Calculated properties

With PBE, we obtain for a neutral O monovacancy (2-fold site) in hexagonal Sc2H3P3O9 (space group P63/m, no. 176) (supercell size: 34 atoms) a mean outward NN displacement Δr around the defect of -0.399 Å and a largest host-atom relaxation distance of 0.493 Å.
Calculations on the (0001) surface of GaAlO3 (space group R-3) (13.3 Å film) with HSE06@PBE yield an electron affinity χ of 2.37 eV.